Computed values

ScNb2B6 [P6/mmm], (10-10) face, t_film = 9.3 Å by r2SCAN+D3(BJ) => work function 4.89 eV